Calculated properties

1. OH-terminated α-cristobalite SiO2(101) with 4.9 single Si-OH groups per nm², band of the Si-O stretch of OH bonded to Si (2 modes per cell) at the reacting site after the step Ge-O-H* + Hf(NMe2)4 → Ge-O-Hf(NMe2)3* + HNMe2 (earlier: GeCl4 binds at O-H and loses Cl as HCl, then H2O replaces the grafted group's Cl with OH, releasing HCl (three times)), cell area 1.6 nm²: GGA-PBEsol (remark: not checked against measurements; the product may have lower forms; rough, from few k-points) infrared band strength per cell, summed over the two in-plane axes 240 km/mol
2. clean 2×1-reconstructed Si(001) surface, band of the scissor of SbH2 bonded to Si (one mode per cell) at the reacting site after the step SbH3(g) → SbH2* + H* (at the two atoms of one dimer (bare Si and bare Si)), cell area 2.4 nm²: r2SCAN+rVV10 (remark: not checked against measurements; the product may have lower forms) out-of-plane IR intensity per cell 0.0 km/mol